DFT results

Formula & Space group & Case & Method & Remark & ΔE$_{B}$(Zr 3d) relative to Zr_Si (q = 0) [eV] \\
\hline
α-quartz silica & P3$_{2}$21 & Zr–O complex ($\mathrm{Zr_{Si}}$–$\mathrm{O_{i}}$), charge 0, atom: Zr with 5 O at 1.94 to 2.17 Å, part of the defect & HSE06 ΔSCF on r2SCAN geometries & such values missed their lab check, which had only other elements & 0.06 \\